First-principles data

Q: What does rev-vdW-DF2 give for the reaction Ru(cyclo[CCHCHCHCH])(Cp)* → Ru(Cp)* + cyclo[CCHCHCHCH]* on Ru(10-15) (remark: this method missed its lab check)?
A: The energy barrier for the surface reaction from the adsorbed initial state is 0.75 eV.

Q: What does RPBE//rev-vdW-DF2 give for the reaction MoOCl4* → MoCl4* + O* on Mo(110) precovered with 10.7 Si per nm² (1.12 nm² cell) (remark: the surface itself rearranges; an adsorbed state may be short-lived; it may split as it lands; a ligand has nearly left the adsorbed molecule)?
A: The energy barrier for the surface reaction from the adsorbed initial state is 0.59 eV.